We ran r2SCAN ΔSCF on r2SCAN+rVV10 geometries on a C atom (bonded to 3 H and C) of intact adsorbed EtOH on bare NiSi(010), in the setting Pnma, whose b is the shortest axis (coverage 0.89 per nm²) (remark: not checked against measurements; the thin slab distorts; the surface is metastable, as it has a lower form) and found that its initial-state part of the C 1s shift (relative to C bonded to 3 H and C in gaseous EtOH, after adding the adsorbate-free surface's work function) is 1.47 eV.
We ran PBE0-D3(BJ)//ωB97X-D3(BJ) on the gas-phase dissociative ionization e⁻ + HfCl3(NEtMe) → HfCl3⁺ + NEtMe + 2 e⁻ (remark: not checked against measurements) and found that its thermochemical threshold energy at 0 K is 11.86 eV.
We ran r2SCAN+rVV10//rev-vdW-DF2 on the reaction Cu(acac)2* → Cu(CH3C(O)CHC(CH2)O)(acac)* + H* on Al-terminated θ-CuAl2(001) precovered with 1.1 acac per nm² (1.83 nm² cell, acac: acetylacetonate) (remark: the same calculation in rev-vdW-DF2 missed its lab check on clean surfaces' barriers; the clean surface's value is doubtful) and found that its energy of the transition state less that on the clean surface, both relative to the gas is -0.47 eV.
We ran HSE06 + one-dimensional multiphonon theory on In on Hf's site next to a vacancy of O in monoclinic HfO2 (P21/c) (on the O site with 3 Hf neighbours at a mean 2.08 Å, net spin 1 μB at charge 0 and 0 μB at charge -1) (remark: one charge is never the lowest (negative U); one vibration describes it poorly; the host also self-traps holes; other routes probably dominate; such values missed their lab check badly, and real capture can be far faster) and found that its direct multiphonon capture cross-section at 300 K (hole capture at charge -1) is 5.8e-23 cm², its direct multiphonon capture cross-section at 150 K (hole capture at charge -1) is 4.1e-24 cm², its direct multiphonon capture cross-section at 450 K (hole capture at charge -1) is 7.5e-22 cm², its direct multiphonon capture coefficient at 300 K (hole capture at charge -1) is 3.8e-16 cm³/s and its activation energy of the capture cross-section near 300 K (hole capture at charge -1) is 0.14 eV.